First-principles data

According to ωB97M-V/SMD//B3LYP-D4, aqueous Si-Ge scission with HF as the etching species (SiH(SiH3)2-GeH3 cluster for SiGe) (3 further explicit waters, etchant at 1 mol/L, associative path) (remark: this method missed its lab check) has a free energy of the pre-reaction complex with respect to the isolated reactants at 25 °C of 31.6 kJ/mol, a ΔG of the first intermediate (adduct) vs. separated reactants at 25 °C of 79.6 kJ/mol, a relative free energy of the bond-cleaved second intermediate bearing a new group on its center (25 °C, sum of isolated reactants set to zero) of 106.1 kJ/mol and a Gibbs free energy change from the separated reactants to the product complex at 25 °C of -29.0 kJ/mol.

According to ωB97M-V/C-PCM//B3LYP-D4, aqueous Ge–H oxidation of germanium, modeled as a GeH(GeH3)F-H cluster, with peracetic acid as the oxidant (3 further explicit waters, etchant at 1 mol/L, multistep oxidation) (remark: this method missed its lab check) has a free energy of the pre-reaction complex with respect to the isolated reactants at 25 °C of 36.2 kJ/mol, a ΔG of the adduct intermediate with respect to the separate reactants at 25 °C of 25.2 kJ/mol and a Gibbs free energy change from the separated reactants to the product complex at 25 °C of -351.4 kJ/mol.

At the PBE0-D3(BJ)/SMD//B3LYP-D4 level, the aqueous cleavage of the Si-C bond of Si(OH)3-C≡CH (a cluster model of a low-k film, as made or after a plasma) by HF2⁻ (3 further explicit waters, etchant at 1 mol/L, associative path) (remark: this method missed its lab check) shows a free energy of the pre-reaction complex with respect to the isolated reactants at 25 °C of 1.2 kJ/mol, a Gibbs free energy of the first transition state (Si-F bond formation) relative to the separated reactants at 25 °C of 51.4 kJ/mol, a ΔG of the first intermediate (adduct) vs. separated reactants at 25 °C of 29.2 kJ/mol, a Gibbs energy of the second transition state relative to the separated reactants (Si-C breaks, 25 °C) of 60.0 kJ/mol, a relative free energy of the bond-cleaved second intermediate bearing a new group on its center (25 °C, sum of isolated reactants set to zero) of 27.0 kJ/mol and a ΔG‡ of TS3 (step with 2 H transfers) with respect to the separated reactants at 25 °C of 32.4 kJ/mol.

According to DLPNO-CCSD(T)/CBS//B3LYP-D4 plus ωB97M-V/SMD solvation, the cleavage of the Si–Si bond in the Si cluster model SiH(SiH3)2-SiH3 by aqueous NH2O⁻ (3 further explicit waters, etchant at 1 mol/L, associative path) (remark: this method missed its lab check) has a free energy of the pre-reaction complex with respect to the isolated reactants at 25 °C of 30.0 kJ/mol, a Gibbs free energy of the first transition state (Si-O bond formation) relative to the separated reactants at 25 °C of 34.2 kJ/mol, a ΔG of the first intermediate (adduct) vs. separated reactants at 25 °C of 15.6 kJ/mol, a relative free energy of the bond-cleaved second intermediate bearing a new group on its center (25 °C, sum of isolated reactants set to zero) of 58.2 kJ/mol, a Gibbs energy at 25 °C of the third activated complex (formation of the Si–O bond and transfer of hydrogen) taking the separated reactants as zero of 82.0 kJ/mol and a Gibbs free energy change from the separated reactants to the product complex at 25 °C of -44.8 kJ/mol.

At the ωB97M-V/SMD//B3LYP-D4 level, Si-O bond breaking by F⁻(aq) in SiO2 modeled as a SiF3-OSi(OH)2F cluster (3 further explicit waters, etchant at 1 mol/L, associative path) (remark: this method missed its lab check) shows a free energy of the pre-reaction complex with respect to the isolated reactants at 25 °C of 7.8 kJ/mol, a ΔG of the first intermediate (adduct) vs. separated reactants at 25 °C of -49.5 kJ/mol, a ΔG‡(TS2) with respect to the separated reactants for Si–O bond formation at 25 °C of -26.8 kJ/mol, a Gibbs free energy of the second intermediate (adduct) relative to the separated reactants at 25 °C of -43.3 kJ/mol, a Gibbs energy ΔG at 25 °C of the third TS referenced to the separated reactants (Si–O bond rupture accompanied by 2 hydrogen transfers) of -3.7 kJ/mol and a Gibbs free energy change from the separated reactants to the product complex at 25 °C of -38.5 kJ/mol.

According to LC-ωPBE-D3(BJ)/SMD//B3LYP-D4, the combined attack of H3PO4 and H3O⁺ on a Si(OSiH3)(OH)2-OSiH3 cluster representing SiO2 with Si–O bond rupture in aqueous medium (3 further explicit waters, etchant at 1 mol/L, its parts already together, associative path) (remark: this method missed its lab check) has a free energy of the pre-reaction complex with respect to the isolated reactants at 25 °C of 18.9 kJ/mol, a Gibbs free energy of the first transition state (Si-O bond formation) relative to the separated reactants at 25 °C of 62.8 kJ/mol, a ΔG of the first intermediate (adduct) vs. separated reactants at 25 °C of 50.3 kJ/mol, a G(TS2) − G(separated reactants) for H transfer at 25 °C of 57.9 kJ/mol, a Gibbs free energy of the second intermediate (adduct) relative to the separated reactants at 25 °C of 59.3 kJ/mol and a Gibbs free energy change from the separated reactants to the product complex at 25 °C of 33.1 kJ/mol.

At the ωB97M-V/C-PCM//B3LYP-D4 level, Mo-O bond breaking by F⁻(aq) in MoO3 modeled as a MoO2(OH)-OMoO2OH cluster (3 further explicit waters, etchant at 1 mol/L, a path on which the metal first binds the new group) (remark: this method missed its lab check; includes the metal's uptake of water; the metal may hold too few waters; forms with a further bridge, which can be much lower, were left out) shows a free energy of the pre-reaction complex with respect to the isolated reactants at 25 °C of -47.0 kJ/mol, a ΔG‡(TS1) vs. separated reactants (Mo–F formation + H transfer, 25 °C) of -29.8 kJ/mol, a relative Gibbs energy ΔG of the intermediate (bond uncleaved, incoming non-water group bound to the metal, 25 °C, separated reactants as zero) of -60.3 kJ/mol and a Gibbs free energy change from the separated reactants to the product complex at 25 °C of -33.5 kJ/mol.

At the ωB97M-V/SMD//B3LYP-D4 level, aqueous Ti-O scission with HF as the etching species (Ti(OH)3-OTi(OH)3 cluster for TiO2) (3 further explicit waters, etchant at 1 mol/L, a path on which the metal first binds the new group) (remark: this method missed its lab check; includes the metal's uptake of water; the metal may hold too few waters; forms with a further bridge, which can be much lower, were left out) shows a free energy of the pre-reaction complex with respect to the isolated reactants at 25 °C of 21.6 kJ/mol, a free energy of intermediate 1 (bond not yet cleaved, new ligand other than water bound to the metal) at 25 °C with respect to the separated reactants of -24.8 kJ/mol, a Gibbs energy ΔG at 25 °C of transition state 2 (3 hydrogen transfers) referenced to infinitely separated reactants of 23.3 kJ/mol, a G(INT2) − G(separated reactants) at 25 °C (bond intact, new non-aqua ligand on the metal) of 0.6 kJ/mol, a TS3 free energy vs. free reactants (Ti-O bond rupture, 25 °C) of 16.1 kJ/mol and a Gibbs free energy change from the separated reactants to the product complex at 25 °C of 8.9 kJ/mol.

According to ωB97M-V/C-PCM//B3LYP-D4, the aqueous cleavage of the Si-Br bond of SiH3-Br by OH⁻ (3 further explicit waters, etchant at 1 mol/L, direct path with no adduct) (remark: this method missed its lab check) has a free energy of the pre-reaction complex with respect to the isolated reactants at 25 °C of 33.0 kJ/mol and a Gibbs free energy change from the separated reactants to the product complex at 25 °C of -122.9 kJ/mol.

At the ωB97M-V/C-PCM//B3LYP-D4 level, Si-O bond breaking by F⁻(aq) in SiO2 modeled as a Si(OH)3-OSi(OSiH3)3 cluster (3 further explicit waters, etchant at 1 mol/L, associative path) (remark: this method missed its lab check) shows a free energy of the pre-reaction complex with respect to the isolated reactants at 25 °C of 0.0 kJ/mol, a Gibbs free energy of the first transition state (Si-F bond formation) relative to the separated reactants at 25 °C of 30.2 kJ/mol, a ΔG of the adduct intermediate with respect to the separate reactants at 25 °C of 2.1 kJ/mol, a ΔG‡(TS2) with respect to the separated reactants for Si–O bond scission at 25 °C of 40.4 kJ/mol and a Gibbs free energy change from the separated reactants to the product complex at 25 °C of 26.7 kJ/mol.

At the ωB97M-V/C-PCM//B3LYP-D4 level, the aqueous cleavage of the Y-O bond of Y(OH)2(H2O)-OY(OH)2(H2O) (a cluster model of Y2O3) by F⁻ (3 further explicit waters, etchant at 1 mol/L, a path on which the metal first binds the new group) (remark: this method missed its lab check; includes the metal's uptake of water; the metal may hold too few waters; forms with a further bridge, which can be much lower, were left out) shows a free energy of the pre-reaction complex with respect to the isolated reactants at 25 °C of -109.7 kJ/mol, a Gibbs free energy of the first transition state (Y-F bond formation) relative to the separated reactants at 25 °C of -53.1 kJ/mol, a relative Gibbs energy ΔG of the intermediate (bond uncleaved, incoming non-water group bound to the metal, 25 °C, separated reactants as zero) of -146.2 kJ/mol, a ΔG‡(TS2) with respect to the separated reactants for Y–O bond scission at 25 °C of -53.0 kJ/mol and a Gibbs free energy change from the separated reactants to the product complex at 25 °C of -44.6 kJ/mol.

According to PBE0-D3(BJ)/SMD//B3LYP-D4, NH2O⁻-mediated Si–N bond breaking in the Si(OH)3-N(SiH3)2 cluster model of silicon nitride in water (3 further explicit waters, etchant at 1 mol/L, associative path) (remark: this method missed its lab check) has a free energy of the pre-reaction complex with respect to the isolated reactants at 25 °C of -32.2 kJ/mol, a Gibbs free energy of the first transition state (Si-O bond formation) relative to the separated reactants at 25 °C of 20.4 kJ/mol, a ΔG of the adduct intermediate with respect to the separate reactants at 25 °C of -1.9 kJ/mol, a ΔG‡(TS2) with respect to the separated reactants for Si–N bond scission at 25 °C of 46.7 kJ/mol and a Gibbs free energy change from the separated reactants to the product complex at 25 °C of -35.4 kJ/mol.

At the r2SCAN-D4/SMD//B3LYP-D4 level, the aqueous-phase hydrolysis of the Al-N linkage by water in the Al(OH)2(H2O)-NHAl(OH)2(H2O) cluster representing AlN (3 further explicit waters, in pure water, hydrolysis) (remark: this method missed its lab check; includes the metal's uptake of water; the metal may hold too few waters; forms with a further bridge, which can be much lower, were left out) shows a free energy of the pre-reaction complex with respect to the isolated reactants at 25 °C of -18.2 kJ/mol, a transition-state Gibbs energy with respect to the separated reactants (Al–N scission, 25 °C) of 38.9 kJ/mol and a Gibbs free energy change from the separated reactants to the product complex at 25 °C of -58.2 kJ/mol.

According to DLPNO-CCSD(T)/CBS//B3LYP-D4 plus ωB97M-V/SMD solvation, HF2⁻-mediated Si–Sn bond scission in the SiGeSn model cluster SiH3-SnH3 in water (3 further explicit waters, etchant at 1 mol/L, associative path) (remark: this method missed its lab check) has a free energy of the pre-reaction complex with respect to the isolated reactants at 25 °C of 31.3 kJ/mol, a Gibbs free energy of the first transition state (Si-F bond formation) relative to the separated reactants at 25 °C of 65.2 kJ/mol, a ΔG of the first intermediate (adduct) vs. separated reactants at 25 °C of 42.9 kJ/mol, a relative free energy of the bond-cleaved second intermediate bearing a new group on its center (25 °C, sum of isolated reactants set to zero) of 41.8 kJ/mol, a Gibbs free energy of intermediate 3 (bond cleaved, new group on the central atom) relative to the separated reactants at 25 °C of 41.3 kJ/mol and a relative Gibbs energy of TS4 (hydrogen transfer, 25 °C, separated reactants taken as zero) of 53.0 kJ/mol.

According to PBE0-D3(BJ)/SMD//B3LYP-D4, the wet-etch step in which HF(aq) with HCl(aq) cleaves the Si-Si bond of Si(OH)3-SiH3 (cluster model of Si) (3 further explicit waters, etchant at 1 mol/L, its parts already together, associative path) (remark: this method missed its lab check) has a free energy of the pre-reaction complex with respect to the isolated reactants at 25 °C of 12.5 kJ/mol, a ΔG‡(TS1) vs. separated reactants (Si–F formation + H transfer, 25 °C) of 65.5 kJ/mol, a ΔG of the adduct intermediate with respect to the separate reactants at 25 °C of 45.3 kJ/mol, a relative Gibbs energy of TS2 at 25 °C (Si-Si bond cleavage and 2 H transfers, separated reactants = 0) of 95.7 kJ/mol and a Gibbs free energy change from the separated reactants to the product complex at 25 °C of -99.5 kJ/mol.

According to LC-ωPBE-D3(BJ)/SMD//B3LYP-D4, the aqueous cleavage of the Ga-O bond of Ga(OH)2(H2O)-OIn(OH)2(H2O) (a cluster model of an oxide of In, Ga, Zn or Sn, such as IGZO or ITO) by HCl (3 further explicit waters, etchant at 1 mol/L, its parts already together, a path on which the metal first binds the new group) (remark: this method missed its lab check; includes the metal's uptake of water; the metal may hold too few waters; forms with a further bridge, which can be much lower, were left out) has a free energy of the pre-reaction complex with respect to the isolated reactants at 25 °C of -87.6 kJ/mol, a relative Gibbs energy ΔG of the intermediate (bond uncleaved, incoming non-water group bound to the metal, 25 °C, separated reactants as zero) of -78.7 kJ/mol and a Gibbs free energy change from the separated reactants to the product complex at 25 °C of -62.4 kJ/mol.